When the reaction O-H* + Hf(NO3)4 → O-Hf(NO3)3* + HNO3 on amorphous SiO2 with 4.1 OH per 100 Å² of surface (supercell area of 1.45 nm²) is calculated with r2SCAN+rVV10 (remark: one patch of a glass that a learned potential made; the slab has a lower form), the r(Hf–O) for the bond formed, product structure is 1.92 Å.